Simulation summary

crystal  space group  theory  density of states within about 0.4 eV of the Fermi energy [states/eV per atom]
Ga₂GeIn₂Te₅  Cm  HSE  0.276